Computed values

formula & space group & system & functional & remark & result \\
\hline
bare C54-TiSi$_{2}$(001) slab & - & inhibitor layer of pyridine (bound by pyridine → C5H4N* + H*), 1.57 nm² surface unit cell, packing density 0.6 molecules/nm² & r2SCAN+rVV10 & the slab has a lower form & surface work function 3.49 eV \\
initially clean Mo(100) after adsorption of 7.6 S atoms per nm² & - & A = 0.79 nm² per surface cell & RPBE//r2SCAN+rVV10 & r2SCAN+rVV10 missed its lab check on level shifts; r2SCAN+rVV10's magnetism here may be an artefact & work function (WF) 4.34 eV; work function shift with respect to the unmodified surface 0.44 eV \\
rhodium silicide & Pnma, No. 62 & unsupported nanowire of diameter 0.62 nm with its axis along [001], made, modeled as a periodic Rh$_{7}$Si$_{7}$ cell of 14 atoms & DFT-r2SCAN & this method missed its lab check on elements' work functions & WF 4.44 eV \\
C$_{2}$H$_{5}$ adsorbed on Ru(0001) & - & lateral cell area: 1.02 nm² & rev-vdW-DF2 & - & work function of the adsorbate-covered surface at 7.9 per nm² 3.82 eV; average QTAIM (Bader) charge per adsorbate at 7.9 nm⁻² -0.27 e; work function of the adsorbate-covered surface at 8.8 per nm² 3.85 eV; average QTAIM (Bader) charge per adsorbate at 8.8 nm⁻² -0.27 e \\
formerly bare c-TaN(100) after exchanging 5.2 N per nm² for Cl at 3 Cl per N & - & A = 0.77 nm² per surface cell & rev-vdW-DF2//r2SCAN+rVV10 & a rebuilt layer, which a real surface needn't reach; r2SCAN+rVV10's magnetism here may be an artefact; the slab may be too thin; the starting surface has a lower form & work function (WF) 4.43 eV; work function shift with respect to the unmodified surface 0.92 eV \\
aluminum & Fm-3m, No. 225 & unsupported nanowire of diameter 2.11 nm with its axis along [100], made, 88 atoms per period & DFT-r2SCAN & this method missed its lab check on elements' work functions & WF 4.29 eV \\
nickel monosilicide & Pnma, No. 62 & unsupported nanowire of diameter 0.57 nm with its axis along [001], made, modeled as a periodic Ni$_{6}$Si$_{6}$ cell of 12 atoms & RPBE on rescaled r2SCAN geometries & this method missed its lab check on elements' work functions; partly reconstructed from the ideal cut & WF 4.34 eV \\
initially clean Cu(110) after adsorption of 5.6 Br atoms per nm² & - & A = 0.72 nm² per surface cell & rev-vdW-DF2//r2SCAN+rVV10 & r2SCAN+rVV10 missed its lab check on level shifts & work function (WF) 5.68 eV; work function shift with respect to the unmodified surface 0.95 eV \\
an adlayer of Cp on Si-terminated ZrSi2(021) (axes c < a < b) & - & 0.92 nm² cell & rev-vdW-DF2 & - & work function of the adsorbate-covered surface at 1.1 per nm² 4.43 eV; average QTAIM (Bader) charge per adsorbate at 1.1 nm⁻² -0.63 e; work function of the adsorbate-covered surface at 2.2 per nm² 4.06 eV; average QTAIM (Bader) charge per adsorbate at 2.2 nm⁻² -0.63 e; work function of the adsorbate-covered surface at 3.3 per nm² 4.21 eV; average QTAIM (Bader) charge per adsorbate at 3.3 nm⁻² -0.61 e \\
cobalt disilicide & Fm-3m, No. 225 & unsupported nanowire of diameter 0.87 nm with its axis along [110], made, modeled as a periodic Co$_{6}$Si$_{12}$ cell of 18 atoms & RPBE on rescaled r2SCAN geometries & this method missed its lab check on elements' work functions & WF 4.59 eV \\
adsorbate layer of (CH$_{3}$)$_{3}$CN on Mo$_{3}$Si(110) with Si termination & - & lateral cell area: 1.35 nm² & rev-vdW-DF2 & the surface itself rearranges; a forced packing, past saturation; may be far too high, as forms that rebuild the surface were set aside & work function of the adsorbate-covered surface at 5.9 per nm² 3.16 eV; average QTAIM (Bader) charge per adsorbate at 5.9 nm⁻² -0.93 e \\
Os & P63/mmc & free-standing 0.95 nm diameter [10-10] nanowire, 24 atoms per repeat & RPBE on rescaled r2SCAN geometries & this method missed its lab check on elements' work functions & WF 4.53 eV \\
iridium & Fm-3m, No. 225 & free-standing (111) slab, 0.89 nm thick,, 4 ML thick & PBEsol on rescaled r2SCAN geometries & this method missed its lab check on elements' work functions & WF 5.66 eV \\
NH$_{2}$-covered Al-terminated γ-TiAl(110) & - & lateral cell area: 1.37 nm² & rev-vdW-DF2 & - & work function of the adsorbate-covered surface at 0.7 per nm² 3.96 eV; average QTAIM (Bader) charge per adsorbate at 0.7 nm⁻² -0.90 e; work function of the adsorbate-covered surface at 2.9 per nm² 3.25 eV; average QTAIM (Bader) charge per adsorbate at 2.9 nm⁻² -0.90 e; work function of the adsorbate-covered surface at 4.4 per nm² 2.93 eV; average QTAIM (Bader) charge per adsorbate at 4.4 nm⁻² -0.90 e \\
N adlayer on the Al-terminated RuAl(100) surface & - & lateral cell area: 1.07 nm² & rev-vdW-DF2 & lies above a mixture of thinner and denser layers in rev-vdW-DF2 & work function of the adsorbate-covered surface at 3.7 per nm² 4.06 eV; average QTAIM (Bader) charge per adsorbate at 3.7 nm⁻² -2.09 e; work function of the adsorbate-covered surface at 5.6 per nm² 4.08 eV; average QTAIM (Bader) charge per adsorbate at 5.6 nm⁻² -1.97 e; work function of the adsorbate-covered surface at 7.4 per nm² 4.27 eV; average QTAIM (Bader) charge per adsorbate at 7.4 nm⁻² -1.99 e \\
atomic Cl adsorbed on Ni-terminated δ-Ni$_{2}$Si(100) (axes b < a < c) & - & lateral cell area: 1.05 nm² & rev-vdW-DF2 & - & work function of the adsorbate-covered surface at 1.0 per nm² 5.23 eV; average QTAIM (Bader) charge per adsorbate at 1.0 nm⁻² -0.48 e; work function of the adsorbate-covered surface at 1.9 per nm² 5.47 eV; average QTAIM (Bader) charge per adsorbate at 1.9 nm⁻² -0.48 e; work function of the adsorbate-covered surface at 3.8 per nm² 5.83 eV; average QTAIM (Bader) charge per adsorbate at 3.8 nm⁻² -0.45 e \\
copper dialuminide & I4/mcm, No. 140 & unsupported nanowire of diameter 1.35 nm with its axis along [001], made, modeled as a periodic Al$_{32}$Cu$_{16}$ cell of 48 atoms & RPBE on rescaled r2SCAN geometries & this method missed its lab check on elements' work functions; partly reconstructed from the ideal cut & WF 4.11 eV \\
bare NiAl(110) slab & - & full inhibitor layer of aniline (bound by aniline → C6H6N* + ½ H2), 0.92 nm² surface unit cell, packing density 4.3 molecules/nm² & r2SCAN+rVV10 & - & surface work function 3.83 eV \\
CH$_{3}$ adsorbed on Rh(111) & - & lateral cell area: 1.01 nm² & rev-vdW-DF2 & - & work function of the adsorbate-covered surface at 7.0 per nm² 4.25 eV; average QTAIM (Bader) charge per adsorbate at 7.0 nm⁻² -0.21 e; work function of the adsorbate-covered surface at 7.9 per nm² 4.34 eV; average QTAIM (Bader) charge per adsorbate at 7.9 nm⁻² -0.20 e; work function of the adsorbate-covered surface at 8.9 per nm² 4.54 eV; average QTAIM (Bader) charge per adsorbate at 8.9 nm⁻² -0.18 e \\
pseudomorphic Re/Ir(111) & - & 3 ML & r2SCAN+rVV10 & - & work function (WF) 5.37 eV; min. distance, first deposited layer to substrate iridium atoms 2.66 Å; first-layer Bader charge per atom 0.27 e; abs(m$_{s}$) per atom in the topmost layer, Hirshfeld partitioning 0.00 μB; d-band center of the top layer relative to the Fermi level -0.68 eV \\
NH$_{2}$(ads) on tetragonal MoSi$_{2}$(112), Si termination & - & lateral cell area: 1.24 nm² & rev-vdW-DF2 & the surface itself rearranges; may be far too high, as forms that rebuild the surface were set aside & work function of the adsorbate-covered surface at 16.1 per nm² 2.52 eV; average QTAIM (Bader) charge per adsorbate at 16.1 nm⁻² -0.79 e \\
B-covered Ni(111) surface (atomic B adlayer) & - & lateral cell area: 0.85 nm² & rev-vdW-DF2 & lies above a mixture of thinner and denser layers in rev-vdW-DF2 & work function of the adsorbate-covered surface at 16.5 per nm² 5.18 eV; average QTAIM (Bader) charge per adsorbate at 16.5 nm⁻² -0.04 e; work function of the adsorbate-covered surface at 18.9 per nm² 5.47 eV; average QTAIM (Bader) charge per adsorbate at 18.9 nm⁻² -0.02 e \\
adsorbate layer of N(CH$_{3}$)$_{2}$ on Al$_{3}$Ta(110) with Al termination & - & lateral cell area: 1.4 nm² & rev-vdW-DF2 & - & work function of the adsorbate-covered surface at 5.7 per nm² 3.41 eV \\
RhAl & Pm-3m & free-standing 0.58 nm diameter [100] nanowire, 6 atoms per repeat, as Al3Rh3 & RPBE on rescaled r2SCAN geometries & this method missed its lab check on elements' work functions & WF 3.95 eV \\